[Cd(C₆H₅N₃)(H₂O)₅]2+ cation in aqueous media, octahedral, singlet, ligand bound by 1 ring N, protonated at ring N; ligand, in any protonation state: benzotriazole; B3LYP-D4/C-PCM with no outer waters; bond length from Cd to the ligand's ring N: 2.292 Å; shortest bond length from Cd to water: 2.340 Å; longest bond length from Cd to water: 2.388 Å
Cd(C₃H₄N₂)(OH)(H₂O)₄⁺ (aq), octahedral, singlet, ligand bound by 1 ring N, protonated at ring N; ligand, in any protonation state: imidazole; B3LYP-D4/C-PCM with no outer waters; bond length from Cd to the ligand's ring N: 2.228 Å; bond length from Cd to hydroxide: 2.137 Å; shortest bond length from Cd to water: 2.478 Å; longest bond length from Cd to water: 2.491 Å